transition-state theory on PBEsol run on single adatom of Pt at a step of type A (square microfacet) on Ru(0001) (remark: the same calculation in r2SCAN+rVV10 missed its lab check on barriers) finished: single-path rate of adatom descent at the step via the hopping mechanism at 25 °C = 3.3 s⁻¹, single-path rate of adatom descent at the step via the hopping mechanism at 100 °C = 750 s⁻¹, single-path rate of adatom descent at the step via the hopping mechanism at 250 °C = 370000 s⁻¹, single-path rate of adatom descent at the step via the hopping mechanism at 400 °C = 1.1e+07 s⁻¹
transition-state theory on RPBE with r²SCAN+rVV10's prefactor run on single adatom of Mg at a step of type A (square microfacet) on Ir(111) (remark: the same calculation in r2SCAN+rVV10 missed its lab check on barriers) finished: single-path rate of adatom descent at the step via the hopping mechanism at 25 °C = 7.4e+09 s⁻¹, single-path rate of adatom descent at the step via the hopping mechanism at 100 °C = 2.5e+10 s⁻¹, single-path rate of adatom descent at the step via the hopping mechanism at 250 °C = 9.6e+10 s⁻¹